Compound  Case  Functional  Remark  NQCC C_Q for ¹⁷O [MHz]
glassy InGaZnO4  O atom (bonded to 1 In, 1 Ga and 2 Zn; 3.16 Å from the defect) at an O vacancy holding one H (charge -1; as H on metal; the missing O was bonded to 1 In and 2 Zn; nearest metals Zn at 1.9 Å, In at 2.2 Å, Zn at 2.4 Å, Ga at 3.0 Å and Zn at 3.5 Å)  HSE06 on r2SCAN geometries  such values missed their lab check; a learned potential made the glass; metals trap two of the electrons, and in HSE06 such forms are almost never as stable as charge +1  -2.80